DFT results

DFT-PBEsol gives Ta3W in Cmcm a room-temperature resistivity of 11.3 micro-ohm cm.